Formula; System; Theory; Shortest Ni-Mo distance [Å]; Bader charge of the Ni solute [e]; Expansion normal to the boundary, relative to the clean one [Å]
Ni at the Σ5 (210)[001] symmetric tilt grain boundary in bcc Mo; substituting for Mo, 1.13 solute atoms per nm²; r²SCAN; 2.46; -0.73; -0.06